Q: What does AM05 give for TiWCu (space group P4/nmm)?
A: The density of states within about 0.2 eV of the Fermi energy is 0.519 states/eV per atom.

Q: What does r2SCAN+SOC give for tetragonal Nb2ZrCN2 (space group I4mm, no. 107)?
A: The density of states within about 0.2 eV of the Fermi energy is 0.305 states/eV per atom.